Relaxed structures from a DFT study of gaseous WCl5(thf); name: pentachloro(tetrahydrofuran)tungsten

They can include metastable forms and fragments. An ion may have rearranged or come apart. Learned potentials proposed many of the starting structures.

The neutral form of WCl5(thf) (4 C, 5 Cl, 8 H, 1 O and 1 W atoms, doublet), relaxed in ωB97X-D3(BJ):
19
pbc="F F F"
W 2.26 -0.291 -0.743
Cl 1.902 1.434 -2.246
Cl 2.458 -2.001 0.806
Cl 2.745 1.218 0.912
Cl 1.317 -1.745 -2.244
Cl 4.382 -0.566 -1.445
C -1.724 0.98 0.755
C -2.008 -0.497 0.471
C -0.615 -1.1 0.454
O 0.23 -0.03 -0.074
C -0.489 1.243 -0.088
H -2.554 1.645 0.478
H -1.501 1.133 1.823
H -2.647 -0.972 1.228
H -2.491 -0.616 -0.512
H -0.493 -1.969 -0.204
H -0.239 -1.346 1.457
H -0.723 1.472 -1.137
H 0.19 2.007 0.309

The cation of WCl5(thf) (4 C, 5 Cl, 8 H, 1 O and 1 W atoms, charge +1, singlet), relaxed in ωB97X-D3(BJ):
19
pbc="F F F"
W 1.968 0.508 -1.31
Cl 2.894 -1.209 -0.186
Cl 0.691 2.136 -2.198
Cl 1.1 -0.949 -2.794
Cl 2.495 1.88 0.4
Cl 3.753 0.968 -2.496
C -1.568 0.283 1.38
C -1.63 -1.109 0.75
C -0.215 -1.305 0.245
O 0.221 0.057 -0.148
C -0.732 1.059 0.383
H -2.557 0.744 1.513
H -1.07 0.25 2.361
H -1.909 -1.896 1.463
H -2.346 -1.131 -0.086
H -0.119 -1.945 -0.64
H 0.479 -1.639 1.029
H -1.315 1.42 -0.476
H -0.14 1.879 0.808

The anion of WCl5(thf) (4 C, 5 Cl, 8 H, 1 O and 1 W atoms, charge -1, triplet), relaxed in ωB97X-D3(BJ):
19
pbc="F F F"
W 2.292 -0.633 -0.374
Cl 2.202 -1.723 1.761
Cl 2.143 0.528 -2.468
Cl 1.305 -2.53 -1.393
Cl 2.737 1.413 0.733
Cl 4.475 -1.238 -0.723
C -1.697 1.256 0.207
C -2.07 -0.216 0.41
C -0.722 -0.85 0.722
O 0.225 -0.063 -0.042
C -0.378 1.153 -0.547
H -2.449 1.826 -0.358
H -1.545 1.751 1.18
H -2.797 -0.377 1.221
H -2.488 -0.638 -0.519
H -0.61 -1.894 0.403
H -0.442 -0.767 1.783
H -0.511 1.031 -1.632
H 0.331 1.97 -0.363

The neutral form of WCl4(thf) (4 C, 4 Cl, 8 H, 1 O and 1 W atoms, triplet), relaxed in ωB97X-D3(BJ):
18
pbc="F F F"
W 1.67 1.887 -0.203
Cl 3.408 3.294 -0.696
Cl 2.392 0.165 -1.504
Cl 0.033 3.25 -0.976
Cl 2.056 1.818 2.028
C -1.22 -1.327 -0.689
C -1.017 -1.562 0.808
C 0.162 -0.654 1.115
O -0.016 0.488 0.23
C -0.974 0.168 -0.823
H -0.471 -1.887 -1.27
H -2.22 -1.613 -1.046
H -0.803 -2.611 1.061
H -1.906 -1.245 1.377
H 0.193 -0.272 2.142
H 1.126 -1.128 0.871
H -1.875 0.772 -0.637
H -0.538 0.459 -1.787

The cation of WCl4(thf) (4 C, 4 Cl, 8 H, 1 O and 1 W atoms, charge +1, doublet), relaxed in ωB97X-D3(BJ):
18
pbc="F F F"
W 1.303 2.107 0.198
Cl 2.232 4.09 0.583
Cl 2.989 0.953 1.046
Cl 1.415 2.276 -2.004
Cl -0.541 2.597 1.324
C -1.108 -1.455 -0.847
C -0.953 -1.571 0.671
C 0.336 -0.816 0.938
O 0.372 0.234 -0.111
C -0.683 -0.026 -1.118
H -0.441 -2.16 -1.367
H -2.135 -1.639 -1.19
H -0.886 -2.61 1.021
H -1.796 -1.089 1.188
H 0.375 -0.314 1.913
H 1.24 -1.425 0.793
H -1.486 0.704 -0.933
H -0.234 0.145 -2.103

The anion of WCl4(thf) (4 C, 4 Cl, 8 H, 1 O and 1 W atoms, charge -1, quartet), relaxed in ωB97X-D3(BJ):
18
pbc="F F F"
W 2.138 1.115 -0.832
Cl 4.074 2.27 -1.469
Cl 1.845 -1.006 -1.833
Cl 0.793 2.479 -2.299
Cl 3.228 0.342 1.179
C -1.727 -0.845 -0.145
C -1.306 -0.826 1.326
C 0.15 -0.405 1.217
O 0.17 0.548 0.127
C -1.001 0.369 -0.716
H -1.359 -1.762 -0.631
H -2.816 -0.783 -0.295
H -1.417 -1.799 1.828
H -1.888 -0.077 1.89
H 0.563 0.096 2.101
H 0.808 -1.247 0.952
H -1.592 1.295 -0.65
H -0.664 0.236 -1.75
